Simulation summary

* K3CuO2 in P4_2/mnm, No. 136: PBE net magnetization 0.00 μ_B/atom
* Sr3CdO4 in Pm-3m, No. 221: r²SCAN net magnetization 0.00 μ_B/atom